Simulation summary

## Li₅Co₂MnO₈ in P1
r2SCAN+U results
average Bader volume per Li atom: 2.8 Å^3
average Bader volume per Co atom: 6.9 Å^3
average Bader volume per Mn atom: 6.5 Å^3
average Bader volume per O atom: 11.8 Å^3

## BaInAsO in Pmc2₁
r2SCAN+rVV10 results
average Bader volume per Ba atom: 29.5 Å^3
average Bader volume per In atom: 21.2 Å^3
average Bader volume per As atom: 42.6 Å^3
average Bader volume per O atom: 17.2 Å^3

## BaEuH₂Br₂ in P4mm
r2SCAN results
average Bader volume per Ba atom: 25.6 Å^3
average Bader volume per Eu atom: 21.3 Å^3
average Bader volume per H atom: 11.5 Å^3
average Bader volume per Br atom: 34.6 Å^3

## NaSmP₂S₆ in P2₁/c
r2SCAN results
average Bader volume per Na atom: 10.1 Å^3
average Bader volume per Sm atom: 17.9 Å^3
average Bader volume per P atom: 10.5 Å^3
average Bader volume per S atom: 29.0 Å^3